Calculations on SrMg5 in P6/mmm with HSE yield a computed band gap of 0.00 eV.
With GGA-PBEsol, we obtain for Na₂InBiBr₆ in No. 146 a bulk modulus of 17 GPa.